Compound & Symmetry & Functional & Result \\
\hline
BaMg2S3 & Immm & r²SCAN+rVV10 & ρ_calc 3.42 g cm⁻³; energy relative to competing phases 24 meV atom⁻¹; E_coh per atom 4.43 eV per atom \\
MgV2Ru3 & P-3m1 & DFT (r2SCAN) & ρ_calc 8.74 g cm⁻³; energy relative to competing phases 32 meV atom⁻¹; E_coh per atom 5.32 eV per atom; electronic DOS g(EF) 0.20 per eV per atom \\